Calculated properties

| crystal | system | theory | remark | result |
|---|---|---|---|---|
| amorphous In-Ga-Zn oxide (In:Ga:Zn = 3:1:2) | In atom (bonded to 5 O; 3.01 Å from the defect) at interstitial H (charge -1; as a hydroxyl; nearest metals In at 2.6 Å, In at 2.7 Å, In at 3.0 Å, In at 3.0 Å and In at 3.1 Å) | LAK on r²SCAN geometries | such values missed their lab check, which had only other elements; a learned potential made the glass; the structure isn't a minimum in HSE06; it may ionize in a larger cell; metals trap two of the electrons, and in HSE06 such forms are almost never as stable as charge +1; includes a lasting rearrangement of the glass | C_Q(¹¹⁵In) 175 MHz |
| H_i in a-In-Ga-Zn-O (In:Ga:Zn = 2:1:1) | 171-atom supercell, sample 5 | r2SCAN meta-GGA | a learned potential made the glass; the activation energy is too high, to judge by measurements | percolation threshold energy for long-range hopping above the most stable site, charge state +1 1.61 eV |
| amorphous SiO2 with 4.1 OH per nm² | tris(acetylacetonato)ruthenium adsorbed on a full inhibitor layer of bis(dimethylamino)dimethylsilane (bound by SiMe2(NMe2)2 + H* → SiC4H12N* + C2H7N; 2.1 per nm²), less one molecule per cell,, 1.45 nm² cell, gas at 10 Pa | transition-state theory on r²SCAN+rVV10 | not checked against measurements; one patch of a glass that a learned potential made; the reference layer relaxed to a lower form; the slab has a lower form; with estimated vibrations | log10(equilibrium coverage) of the molecularly adsorbed species at 250 °C, as a fraction of sites and with reactions neglected -4.6 |
| elementary step W(CO)6* + * → W(CO)5* + CO* on W(110) | - | optB88-vdW//rev-vdW-DF2 | this method puts whole depositions too far uphill | Δ_rE for separately adsorbed species -5.25 eV |